Simulation summary

WC gives the BaFe₂PAs (1 0 0) surface (space group I4mm) (3.8 Å thin film) (remark: doubtful) an ionisation energy of 4.18 eV.